{"formula": "triclinic Mn3Fe4V6O24", "sg": "P-1", "xc": "r2SCAN+U+rVV10", "magnetization M [μ_B/atom]": 0.00}